First-principles data

Within r²SCAN+D3(BJ)-ATM, Se at the Te position (next to 4 Cd) in Cd₃HgTe₄ in Amm2 (1 out of 16) (remark: doubtful: it includes the strain energy of another functional's geometry) is found to have a substitution energy of -0.33 eV.
Mo substituting for Mn in MgMnPt2 in P4/mmm (1 in 8) was studied in OFR2 (remark: not the ground state; doubtful: it includes the strain energy of another functional's geometry), where its substitution energy equals 1.87 eV.
Within DFT (r2SCAN), Cu at the Zn position (site 3 of 3) in MgZn₃O₄ in Cc (1 out of 12) is found to have a substitution energy of 2.61 eV.
Within rev-vdW-DF2, Sb substituting for W in W2MoReS8 in Imm2 (1 in 4) (remark: doubtful: it includes the strain energy of another functional's geometry) is found to have a substitution energy of 5.85 eV.
In at the Al position in Mg₃GaAlN₄ in Cc (1 out of 4) was studied in r²SCAN+rVV10, where its substitution energy equals 3.84 eV.
Ga substituting for Ge in GeSi12C in R3m (1 in 4) was studied in r²SCAN+SOC (remark: doubtful: it includes the strain energy of another functional's geometry), where its substitution energy equals 0.52 eV.
Within DFT (LDA), Se substituting for P in a sheet of GeP (1 in 24) (remark: doubtful: it includes the strain energy of another functional's geometry) is found to have a substitution energy of 0.39 eV.
Co at the Ru position (14-fold site) in NbRu₂RhAl₂ in P4mm (1 out of 8) was studied in BEEF-vdW, where its substitution energy equals 0.57 eV.